DFT results

| Formula | Symmetry | Case | Functional | Remark | Result |
|---|---|---|---|---|---|
| trigonal CW2 | P-31m | - | r2SCAN | - | volume per atom 12 A^3/atom |
| hexagonal F2NTa | P-6m2 | - | r2SCAN+rVV10 | - | ΔEf -2.5 eV/atom |
| triclinic Br48Cu8RuTl23 | P-1 | - | r2SCAN+U+rVV10 | - | ρ_calc 6.50 g/cm³; E_hull (compound itself excluded from the hull) 22 meV per atom; total DOS at the Fermi energy 0.12 per eV per atom |
| CdZn2Sn3N6 | Pna21 | - | the study of doping limits (r2SCAN+rVV10, against HSE06's band edges) | - | n-type doping limit below the conduction band minimum -1.45 eV; lowest Fermi level attainable by p-type doping, referenced to the VBM 1.39 eV |
| tetragonal GeO4Th | I41/a | - | HSE06 | - | theoretical Eg^dir 6.08 eV |
| trigonal Al4O9Sc2 | P-3c1 | - | HSE06 | - | theoretical Eg^dir 6.54 eV; ρ_calc 3.99 g/cm³; E_hull (compound itself excluded from the hull) 75 meV per atom |
| orthorhombic As2CoFeTaTi | Pmm2 | (132) facet, non-spin-polarized | r2SCAN | may be polar | γ_surf 2.3 J/m² |
| Cu3Au-type MnNi3 | - | - | r2SCAN | - | ρ_calc 8.59 g/cm³; E_hull (compound itself excluded from the hull) -33 meV per atom; cohesive energy of the solid 4.50 eV/atom; total DOS at the Fermi energy 0.44 per eV per atom |